Computed values

## tetragonal Sc₄ZrN₅ in I4/m, (001)-oriented surface
r²SCAN results
surface formation energy: 1.44 J m⁻²

## cubic Al₄GeO₈ in F4̄3m, (100)-oriented surface
r²SCAN results
surface formation energy: 0.52 J m⁻²

## monoclinic Sr₅Ge₂ in C2/c, (311)-oriented surface
r²SCAN results
surface formation energy: 0.56 J m⁻²

## orthorhombic BaCa₂Ru₂O₇ in Cmc2₁, (011)-oriented surface
r2SCAN+rVV10 results
surface formation energy: 1.26 J m⁻²

## Co4P3S in Pm, (001) surface
r2SCAN+rVV10 results
surface formation energy: 1.04 J m⁻²

## ThAl3 in Pm-3m, (221) surface
r²SCAN results
surface formation energy: 0.92 J m⁻²

## tetragonal MgBeSi₂N₄ in I4̄, (110)-oriented surface
r²SCAN results
surface formation energy: 2.33 J m⁻²

## triclinic Al₅Si₁₈C₂₀PN₄ in P1, (12̄1)-oriented surface
r²SCAN results
remark: may be polar
surface formation energy: 3.40 J m⁻²